Computed values

Compound	Space group	Theory	N(E) within ~0.2 eV of E$_{F}$ [states/eV per atom]
hexagonal W$_{4}$TaC$_{5}$	No. 187	PBE	0.261